First-principles data

| Crystal | Space group | Method | Remark | Frequency of the lowest Γ-point optical mode (negative values denote imaginary frequencies) [cm-1] |
|---|---|---|---|---|
| La4YSe5 | I4/m | SevenNet-l3i5 (machine-learned potential) | - | 42.81 |
| rhombohedral Co₄Cu₃ | R3̄m | MEAM (force field) | - | 51.91 |
| tetragonal MoRh₄ | I4/m | GGA-PBEsol | - | 142.4 |
| orthorhombic Ca₂Al₃ | Fdd2 | GGA-PBEsol | - | 113.5 |
| rhombohedral MnCo₃ | R3̄m | MEAM (force field) | - | 119.0 |
| Ta2MoCrN4 | P-6m2 | PET-OMat-S (machine-learned potential) | - | 85.65 |
| CaSn2 | R-3m | SevenNet-0 (machine-learned potential) | - | 110.3 |
| tetragonal TiMoC | I4₁md | GGA-PBEsol | - | 182.4 |
| trigonal Ni₂AuInSb | P3m1 | GGA-PBEsol | - | 67.75 |
| hexagonal HgP₂ | P6₃/mmc | GGA-PBEsol | - | 13.73 |
| hexagonal Zn₄Al₃ | P6₃/m | SevenNet-l3i5 (machine-learned potential) | - | 46.80 |
| tetragonal AgHg₂AlSe₄ | I4̄2m | GGA-PBEsol | - | 22.13 |
| orthorhombic V₁₁Pt | Immm | MEAM (force field) | - | 101.5 |
| Sc6NiZn5 | Cmmm | PET-OMat-S (machine-learned potential) | - | 61.01 |
| tetragonal MnPt₇Si₂ | I4/mmm | PET-OMat-S (machine-learned potential) | not the ground state | 59.12 |
| tetragonal CsCuF₃ | I4/mcm | GGA-PBEsol | - | 64.82 |